Calculated properties

lanthanum tin antimonide La5Sn2Sb2 (Cmce, no. 64)
functional: r2SCAN+rVV10
5d orbital population per La atom (occupied states): 2.1
occupied La 5d band center relative to the Fermi level: -1.95 eV
4f orbital population per La atom (occupied states): 0.1
occupied La 4f band center relative to the Fermi level: -1.57 eV
5s orbital population per Sn atom (occupied states): 1.3
occupied Sn 5s band center relative to the Fermi level: -7.12 eV

barium silver gallium fluoride BaAgGaF6 (P312, no. 149)
functional: r²SCAN
4p orbital population per Ga atom (occupied states): 0.6
occupied Ga 4p band centre relative to the VBM: -5.14 eV
2p orbital population per F atom (occupied states): 5.7
occupied F 2p band centre relative to the VBM: -3.75 eV